Simulation summary

RbKAuP in Ama2 by r²SCAN → unit cell dimension a 6.316 Å, cell parameter along the b axis 7.502 Å, unit-cell edge length c 10.04 Å
Pt5S4Se3Te3 in P3m1 by vdW-DF-cx → D(E) averaged from about 0.4 eV below to about 0.4 eV above E$_F$ 0.292 states/eV per atom
CdGaSbTe in R3m, (11$\bar{2}$0) face, 6.6 Å thick film by HSE → surface energy γ 0.37 J m⁻²
WPtNi$_2$ in I$\bar{4}$m2, (100) face, 5.5 Å thick film by r²SCAN → E$_{vac}$ − E$_F$ 5.05 eV
Sr$_2$AlBiO$_6$ in I4/m, (100) face, 8.3 Å thick film by DFT-LDA → EA 5.53 eV
Nb$_3$TiC$_2$Ge$_2$ in P3m1, neutral interstitial Ti, supercell size: 32 atoms by GGA-PBEsol → D(E) averaged from about 0.4 eV below to about 0.4 eV above E$_F$ 0.452 states/eV per atom
orthorhombic GdAlO$_3$ by r²SCAN → maximum site-projected spin moment 6.754 μB [observed: ordered moment = 6.1 μB (for Gd, below 0.83 of the Néel temperature, neutron diffraction)]
LuWO$_4$Cl in P$\bar{1}$ by HSE → calculated widest DOS gap near the Fermi level E$_F$ 4.699 eV, calculated energy of the lowest unoccupied state relative to the highest occupied state 4.699 eV
NaRhSe$_2$ in R$\bar{3}$m by r²SCAN → E$_f$ -0.84 eV per atom
Ti$_3$TaGa$_2$N$_2$ in P3m1, Sn replacing Ti (site 2 of 3), substitution level 1/12 by GGA-PBEsol → D(E) averaged from about 0.4 eV below to about 0.4 eV above E$_F$ 0.443 states/eV per atom
Zn$_6$SSe$_5$ in Pmm2, Cd replacing Zn (site 3 of 4), substitution level 1/24 by r²SCAN → unit cell dimension a 3.986 Å, cell parameter along the b axis 11.98 Å, unit-cell edge length c 5.630 Å, average bond length at the dopant site (4 nearest neighbors) 2.607 Å, relative change in volume per atom 1.029 %
Sr$_3$BeN$_2$O in P4/mmm, Mg replacing Be, substitution level 1/4 by HSE (remark: doubtful: it includes the strain energy of another functional's geometry) → substitutional energy 2.41 eV
Ce$_4$CuPt$_3$In$_2$ in Amm2 by HSE12s (remark: doubtful: the average over energy may be far from the value at the Fermi level itself, and can even change the other way) → D(E) averaged from about 0.4 eV below to about 0.4 eV above E$_F$ 0.951 states/eV per atom
Ag$_2$ClBr in Fmm2, (100) face, 11.2 Å thick film by MACE-MPA-0 (machine-learned potential) → surface energy γ 0.06 J m⁻²
Y$_2$NiF$_8$ in C2/m by HSE → volume per atom 13.2 Å3/atom
Ag$_4$Cu$_2$AsPSe$_8$ in C2 by r²SCAN → ΔE$_{mix}$ vs. I$\bar{4}$ Ag$_2$CuPSe$_4$ and I$\bar{4}$ Ag$_2$CuAsSe$_4$ 1.596 meV/atom
CaYAgAl in F$\bar{4}$3m, (110) face, 5.1 Å thick film by GGA-PBEsol → D(E) averaged from about 0.2 eV below to about 0.2 eV above E$_F$ 0.852 states/eV per atom
Hf$_4$Te$_3$Se in C2 by PET-OMat-S (machine-learned potential) → G$_{Hill}$ 56.98 GPa, VRH-averaged elastic modulus E 146.5 GPa, highest zone-center phonon frequency of the computed cell 205.3 cm⁻¹, ΔE$_{mix}$ vs. I41md HfSe and I41md HfTe 31.88 meV/atom, Poisson's ratio (Hill) 0.285, isotropic aggregate V$_P$ 4.195 km/s
Ba$_3$CaRh$_8$In$_4$ in R$\bar{3}$m by r²SCAN → volume per atom 25.2 Å3/atom
Y$_2$Se$_2$Te in Immm by SCAN+rVV10 (remark: doubtful) → hole effective mass (harmonic mean over directions) 0.341 m₀
Ti$_4$Cu$_2$Al$_3$Pt in Amm2 by SOGGA11 → net magnetic moment μ 0.04 μ_B/atom
Zr$_4$AlIn in Amm2 by GGA-PBEsol → transverse wave speed c$_T$ in a polycrystalline solid 2.810 km/s, Debye temperature from elastic wave velocities 339.3 K
RhPtGe$_2$ in Pmn2$_1$, (010) face, 16.6 Å thick film by HSE03 → D(E) averaged from about 0.2 eV below to about 0.2 eV above E$_F$ 0.345 states/eV per atom
Sc4Ag2InAl in R-3m by HSE → calculated E$_{gap}$ 0.00 eV